rev-vdW-DF2 gives the reaction CH3N(C)CH2* → CH3NC* + CH2* on Ir(111) (remark: the barrier may be too low, as DFT didn't follow the whole path) a N-C bond length in the transition state (breaking bond) of 2.42 Å, a modulus of the imaginary harmonic frequency of the transition structure on a rigid slab of 72 1/cm, a net Bader charge of the adsorbate at the transition state of -0.37 e and a ZPE difference between transition state and initial state of -0.13 eV.
rev-vdW-DF2 predicts that the reaction CH3N(C)CH* → CH3NC* + CH* on Co(0001) has a N-C bond length in the transition state (breaking bond) of 1.85 Å, a modulus of the imaginary harmonic frequency of the transition structure on a rigid slab of 453 1/cm, a net Bader charge of the adsorbate at the transition state of -0.85 e and a ZPE difference between transition state and initial state of -0.08 eV.
rev-vdW-DF2 gives cleavage of CH3C(CH2)NCHCNC* into CH3C(CH2)NCHC* and CN* on δ-Ni2Si(100) terminated by Ni (axis convention b < a < c) a N-C bond length in the transition state (breaking bond) of 1.94 Å, a modulus of the imaginary harmonic frequency of the transition structure on a rigid slab of 335 1/cm, a net Bader charge of the adsorbate at the transition state of -1.06 e and a ZPE difference between transition state and initial state of -0.05 eV.
rev-vdW-DF2 gives the reaction Me-amd* → CH3CNCH3* + CH3N* on Al-terminated RuAl(100) (Me-amd: N,N'-dimethylacetamidinate) a N-C bond length in the transition state (breaking bond) of 2.00 Å, a modulus of the imaginary harmonic frequency of the transition structure on a rigid slab of 287 1/cm, a net Bader charge of the adsorbate at the transition state of -2.36 e and a ZPE difference between transition state and initial state of -0.12 eV.
rev-vdW-DF2 predicts that CHNC(CH3)NC* → CH3C(N)NC* + CH* on Al/Co-terminated CoAl(110) has a N-C bond length in the transition state (breaking bond) of 1.95 Å, a modulus of the imaginary harmonic frequency of the transition structure on a rigid slab of 398 1/cm, a net Bader charge of the adsorbate at the transition state of -2.25 e and a ZPE difference between transition state and initial state of -0.08 eV.
rev-vdW-DF2 predicts that the reaction CH3N(CH)CH* → CH3NCH* + CH* on Mo(110) has a N-C bond length in the transition state (breaking bond) of 1.80 Å, a modulus of the imaginary harmonic frequency of the transition structure on a rigid slab of 573 1/cm, a net Bader charge of the adsorbate at the transition state of -1.47 e and a ZPE difference between transition state and initial state of -0.09 eV.
rev-vdW-DF2 predicts that CH3NC(CH3)(O)NCH3(ads) → CH3NC(CH3)O(ads) + CH3N(ads) on Ru(10-11) has a N-C bond length in the transition state (breaking bond) of 2.02 Å, a modulus of the imaginary harmonic frequency of the transition structure on a rigid slab of 378 1/cm, a net Bader charge of the adsorbate at the transition state of -1.06 e and a ZPE difference between transition state and initial state of -0.09 eV.
rev-vdW-DF2 gives the reaction CH3C(O)NC* → CH3CO* + CN* on Cu(111) a N-C bond length in the transition state (breaking bond) of 1.74 Å, a modulus of the imaginary harmonic frequency of the transition structure on a rigid slab of 378 1/cm, a net Bader charge of the adsorbate at the transition state of -0.77 e and a ZPE difference between transition state and initial state of -0.08 eV.
rev-vdW-DF2 gives CH3N(CH)CHCHNCH3* → CH3NCHCH* + CH3NCH* on Co/Si-terminated CoSi(100) a N-C bond length in the transition state (breaking bond) of 2.10 Å, a modulus of the imaginary harmonic frequency of the transition structure on a rigid slab of 362 1/cm, a net Bader charge of the adsorbate at the transition state of -1.24 e and a ZPE difference between transition state and initial state of -0.09 eV.
rev-vdW-DF2 predicts that CH2CNCH2* dissociation to CH2CN* + CH2* on NiSi2(111)-Si has a N-C bond length in the transition state (breaking bond) of 2.03 Å, a modulus of the imaginary harmonic frequency of the transition structure on a rigid slab of 380 1/cm, a net Bader charge of the adsorbate at the transition state of -1.06 e and a ZPE difference between transition state and initial state of -0.09 eV.